compound, symmetry, method, spacing between the uppermost valence band and the next one of like spin [eV]
RbTlFe2I8, C2/m, r²SCAN+U+rVV10, 0.02
Rb4RuO5, C2, r2SCAN, 0.05